DFT results

[r2SCAN+U] MgCu2F6 in Pnnm: absolute value of the nuclear quadrupole coupling constant of magnesium = 5.85 MHz, highest Mg NQR frequency = 1.75 MHz
[r2SCAN+rVV10] Ba4Sb2N in I4/mmm: absolute value of the nuclear quadrupole coupling constant of nitrogen = 0.402 MHz, highest N NQR frequency = 0.301 MHz
[r²SCAN] Ga3ZnCu4Sr2 in P-4m2: absolute value of the nuclear quadrupole coupling constant of zinc = 11.1 MHz, highest Zn NQR frequency = 3.34 MHz
[r²SCAN] CoFeScB2 in I-4m2: absolute value of the nuclear quadrupole coupling constant of boron = 0.191 MHz, highest B NQR frequency = 0.109 MHz
[r2SCAN+U+rVV10] MnOAt2 in C2/m: absolute value of the nuclear quadrupole coupling constant of oxygen = 4.43 MHz, highest O NQR frequency = 1.30 MHz
[r²SCAN] ScZrNi10 in Pmmm: absolute value of the nuclear quadrupole coupling constant of zirconium = 40.6 MHz, highest Zr NQR frequency = 12.2 MHz
[r2SCAN+rVV10] NaLaTeS in R-3m: absolute value of the nuclear quadrupole coupling constant of lanthanum = 9.08 MHz, highest La NQR frequency = 1.95 MHz, Te-site Vzz = 1.98 ×10²¹ V/m², asymmetry parameter η of the Te EFG tensor = 0.00, S-site Vzz = -0.72 ×10²¹ V/m², asymmetry parameter η of the S EFG tensor = 0.00
[r2SCAN+rVV10] LiGeSbF6 in P3: absolute value of the nuclear quadrupole coupling constant of germanium = 81.3 MHz, highest Ge NQR frequency = 13.6 MHz, Sb-site Vzz = -37.7 ×10²¹ V/m², asymmetry parameter η of the Sb EFG tensor = 0.00, absolute value of the nuclear quadrupole coupling constant of antimony = 495 MHz, highest Sb NQR frequency = 148 MHz
[r²SCAN] Mn2MgS4 in I41/amd: absolute value of the nuclear quadrupole coupling constant of manganese = 9.53 MHz, highest Mn NQR frequency = 2.80 MHz, S-site Vzz = -2.57 ×10²¹ V/m², asymmetry parameter η of the S EFG tensor = 0.80, absolute value of the nuclear quadrupole coupling constant of sulfur = 4.32 MHz, highest S NQR frequency = 2.38 MHz
[r2SCAN+rVV10] C18H14BrNO2 in P-1: absolute value of the nuclear quadrupole coupling constant of bromine = 545 MHz, highest Br NQR frequency = 273 MHz
[r2SCAN+U] weberite InNiNa2F7: absolute value of the nuclear quadrupole coupling constant of indium = 132 MHz, highest In NQR frequency = 20.3 MHz
[r²SCAN] Zn15Mn2Sc2 in R-3m: absolute value of the nuclear quadrupole coupling constant of manganese = 3.38 MHz, highest Mn NQR frequency = 1.01 MHz
[r²SCAN] Cu2GeS3 (copper germanium sulfide) in Imm2: absolute value of the nuclear quadrupole coupling constant of germanium = 38.9 MHz, highest Ge NQR frequency = 6.36 MHz
[r²SCAN] Au6Sr2Ge3 in P-62m: absolute value of the nuclear quadrupole coupling constant of germanium = 7.23 MHz, highest Ge NQR frequency = 1.19 MHz
[r²SCAN] Gd2CsF7 in Cmmm: absolute value of the nuclear quadrupole coupling constant of gadolinium = 208 MHz, highest Gd NQR frequency = 107 MHz
[r²SCAN] BiB2O5H in P31: absolute value of the nuclear quadrupole coupling constant of hydrogen = 0.252 MHz, highest H NQR frequency = 0.195 MHz
[r2SCAN+U] CeBaI2Br2 in C2/c: absolute value of the nuclear quadrupole coupling constant of iodine = 150 MHz, highest I NQR frequency = 44.3 MHz, Br-site Vzz = -8.69 ×10²¹ V/m², asymmetry parameter η of the Br EFG tensor = 0.40, absolute value of the nuclear quadrupole coupling constant of bromine = 64.8 MHz, highest Br NQR frequency = 33.3 MHz
[r2SCAN+rVV10] C5H11NNiO7S in P21: absolute value of the nuclear quadrupole coupling constant of nickel = 7.08 MHz, highest Ni NQR frequency = 3.86 MHz, S-site Vzz = -27.5 ×10²¹ V/m², asymmetry parameter η of the S EFG tensor = 0.63, absolute value of the nuclear quadrupole coupling constant of sulfur = 46.2 MHz, highest S NQR frequency = 24.6 MHz
[r²SCAN] Hf2Ga2Al in Fdd2: absolute value of the nuclear quadrupole coupling constant of gallium = 28.5 MHz, highest Ga NQR frequency = 14.9 MHz, Al-site Vzz = 1.00 ×10²¹ V/m², asymmetry parameter η of the Al EFG tensor = 0.64, absolute value of the nuclear quadrupole coupling constant of aluminum = 3.55 MHz, highest Al NQR frequency = 0.998 MHz
[r²SCAN] ScNiBC in P4/nmm: absolute value of the nuclear quadrupole coupling constant of nickel = 19.4 MHz, highest Ni NQR frequency = 9.72 MHz, B-site Vzz = -1.64 ×10²¹ V/m², asymmetry parameter η of the B EFG tensor = 0.00, absolute value of the nuclear quadrupole coupling constant of boron = 1.61 MHz, highest B NQR frequency = 0.805 MHz
[r²SCAN] ThLa2SrN4 in Fmm2: absolute value of the nuclear quadrupole coupling constant of lanthanum = 12.9 MHz, highest La NQR frequency = 2.58 MHz, Th-site Vzz = -36.5 ×10²¹ V/m², asymmetry parameter η of the Th EFG tensor = 0.17, absolute value of the nuclear quadrupole coupling constant of thorium = 2743 MHz, highest Th NQR frequency = 818 MHz
[r²SCAN] SrCa2Pd2 in C2/c: absolute value of the nuclear quadrupole coupling constant of calcium = 3.17 MHz, highest Ca NQR frequency = 0.634 MHz, Pd-site Vzz = 6.18 ×10²¹ V/m², asymmetry parameter η of the Pd EFG tensor = 0.18, absolute value of the nuclear quadrupole coupling constant of palladium = 98.6 MHz, highest Pd NQR frequency = 29.4 MHz
[r²SCAN] Rb2MgTe2O6 in R-3m: absolute value of the nuclear quadrupole coupling constant of magnesium = 1.15 MHz, highest Mg NQR frequency = 0.346 MHz, Te-site Vzz = -40.5 ×10²¹ V/m², asymmetry parameter η of the Te EFG tensor = 0.00, O-site Vzz = 10.2 ×10²¹ V/m², asymmetry parameter η of the O EFG tensor = 0.01
[r2SCAN+U] InAu2NiO6 in C2/c: absolute value of the nuclear quadrupole coupling constant of indium = 265 MHz, highest In NQR frequency = 43.7 MHz
[r²SCAN] ordered Mg1.5Zn0.5In in Ibam: absolute value of the nuclear quadrupole coupling constant of indium = 131 MHz, highest In NQR frequency = 21.8 MHz
[r²SCAN] LaNi2Ga2 in I4/mmm: absolute value of the nuclear quadrupole coupling constant of nickel = 1.25 MHz, highest Ni NQR frequency = 0.623 MHz, Ga-site Vzz = 4.37 ×10²¹ V/m², asymmetry parameter η of the Ga EFG tensor = 0.00, absolute value of the nuclear quadrupole coupling constant of gallium = 18.1 MHz, highest Ga NQR frequency = 9.03 MHz
[r2SCAN+rVV10] C5H12AlN in P21/c: absolute value of the nuclear quadrupole coupling constant of aluminum = 13.4 MHz, highest Al NQR frequency = 3.61 MHz
[r²SCAN] NbHf2C3 in P-3m1: absolute value of the nuclear quadrupole coupling constant of niobium = 22.6 MHz, highest Nb NQR frequency = 3.77 MHz
[r²SCAN] Sr2CaTeO6 in R-3: absolute value of the nuclear quadrupole coupling constant of oxygen = 5.98 MHz, highest O NQR frequency = 1.78 MHz
[r²SCAN] ZnCuCoLa2 in P21/m: absolute value of the nuclear quadrupole coupling constant of copper = 19.1 MHz, highest Cu NQR frequency = 10.1 MHz, Zn-site Vzz = -4.75 ×10²¹ V/m², asymmetry parameter η of the Zn EFG tensor = 0.04, absolute value of the nuclear quadrupole coupling constant of zinc = 14.0 MHz, highest Zn NQR frequency = 4.20 MHz
[r2SCAN+U] NbTaCrO6 in P42nm: absolute value of the nuclear quadrupole coupling constant of tantalum = 641 MHz, highest Ta NQR frequency = 137 MHz, Nb-site Vzz = 5.63 ×10²¹ V/m², asymmetry parameter η of the Nb EFG tensor = 0.70, absolute value of the nuclear quadrupole coupling constant of niobium = 43.6 MHz, highest Nb NQR frequency = 6.97 MHz
[r²SCAN] Na3Sr2TcO6 in C2/m: absolute value of the nuclear quadrupole coupling constant of technetium = 28.9 MHz, highest Tc NQR frequency = 4.81 MHz